Calculated properties

compound  space group  theory  V/N [Å³ per atom]
GeCSi4  P-1  DFT-r2SCAN  16.8